Calculated properties

Cs2SnCl2I2 (space group I4/mmm), -0.8% biaxial strain in the (100) plane by r2SCAN → strain energy per atom 0.602 meV per atom, average of the two in-plane principal stresses (tension taken as positive) -0.286 GPa
alpha-SnSe (space group Pnma), +4.5% shear strain between [010] and [100] by rVV10 → strain energy per atom 1.463 meV per atom, shearing stress (τ) 0.366 GPa
aurous chloride (space group I4₁/amd), +1.5% biaxial strain in the (001) plane by MACE-MPA-0 (machine-learned potential) → strain energy per atom 0.690 meV per atom, average of the two in-plane principal stresses (tension taken as positive) 0.252 GPa
monoclinic nickel diphosphide, +1.5% biaxial strain in the (010) plane by vdW-DF-cx → strain energy per atom 5.381 meV per atom, average of the two in-plane principal stresses (tension taken as positive) 3.827 GPa
Nb10SnPb (space group C2/m), -2.25% uniaxial strain along [100], other dimensions held by PET-OMAD-S (machine-learned potential) → strain energy per atom 6.849 meV per atom, uniaxial stress (tension positive) -5.437 GPa
hexagonal niobium diboride, +2.4% shear strain between [11-20] and [0001] by MACE-MPA-0 (machine-learned potential) → strain energy per atom 4.299 meV per atom, shearing stress (τ) 6.012 GPa
RbKSb₂S₄ (space group C2), -0.8% biaxial strain in the (001) plane by PBEsol → strain energy per atom 0.385 meV per atom, average of the two in-plane principal stresses (tension taken as positive) -0.259 GPa
Cd2SnO4 (space group Pbam), -2.4% biaxial strain in the (100) plane by r2SCAN → strain energy per atom 11.80 meV per atom, average of the two in-plane principal stresses (tension taken as positive) -6.364 GPa
LuSb2O4Cl (space group P4/mmm), +2.4% biaxial strain in the (100) plane, other dimensions held by MS0 → strain energy per atom 6.299 meV per atom, average of the two in-plane principal stresses (tension taken as positive) 3.161 GPa
Ta₅V (space group P4/mmm), -1.5% uniaxial strain along [110] by PET-OMat-S (machine-learned potential) → strain energy per atom 1.175 meV per atom, uniaxial stress (tension positive) -1.427 GPa
InAuNiSn (space group P3m1), +1.5% biaxial strain in the (11-20) plane by HSEsol+SOC (remark: doubtful) → strain energy per atom 3.479 meV per atom
GaAl₂As₃ (space group I4̄m2), +1.2% biaxial strain in the (110) plane by PBEsol → strain energy per atom 2.119 meV per atom, average of the two in-plane principal stresses (tension taken as positive) 1.261 GPa
calcium thioaluminate (space group R3̄m), +3% shear strain between [1-100] and [0001] by r²SCAN+D3(BJ) → strain energy per atom 0.950 meV per atom, shearing stress (τ) 0.473 GPa
CsZn4BiAs2 (space group P4/mmm), +2% uniaxial strain along [001] by HSE06 → strain energy per atom 1.227 meV per atom, uniaxial stress (tension positive) 0.781 GPa
BiTeF (space group P3m1), +0.8% uniaxial strain along [11-20] by rVV10 → strain energy per atom 0.279 meV per atom, uniaxial stress (tension positive) 0.433 GPa
pyrite-type SiN₂, +2% uniaxial strain along [111], other dimensions held by SevenNet-l3i5 (machine-learned potential) → strain energy per atom 6.720 meV per atom, uniaxial stress (tension positive) 14.11 GPa
SnHfSiGeO₇ (space group P1), -3.6% uniaxial strain along [001] by r2SCAN → strain energy per atom 5.382 meV per atom, uniaxial stress (tension positive) -3.611 GPa
TiGeSi2O8 (space group Immm), +1.6% biaxial strain in the (001) plane by PBEsol → strain energy per atom 10.42 meV per atom, average of the two in-plane principal stresses (tension taken as positive) 11.36 GPa
AlInGa₂S₄Se₂ (space group P1), +2.4% uniaxial strain along [010] by MACE-MPA-0 (machine-learned potential) → strain energy per atom 1.748 meV per atom, uniaxial stress (tension positive) 0.927 GPa
Ga2BAs3 (space group I-4m2), +1.5% biaxial strain in the (001) plane by PBEsol → strain energy per atom 3.657 meV per atom, average of the two in-plane principal stresses (tension taken as positive) 2.147 GPa
Zn₄SSe₂Te (space group Pmm2), +1.2% shear strain between [100] and [010] by LDA → strain energy per atom 0.203 meV per atom, shearing stress (τ) 0.239 GPa
α-beryllium monoxide, -1.5% biaxial strain in the (11-20) plane by PBEsol → strain energy per atom 5.289 meV per atom, average of the two in-plane principal stresses (tension taken as positive) -7.617 GPa
As4S3O (space group P1), +1.5% biaxial strain in the (001) plane by rVV10 → strain energy per atom 2.362 meV per atom, average of the two in-plane principal stresses (tension taken as positive) 1.065 GPa
α-trigermanium tetranitride, -1.2% uniaxial strain along [11-20] by r2SCAN → strain energy per atom 1.444 meV per atom, uniaxial stress (tension positive) -3.081 GPa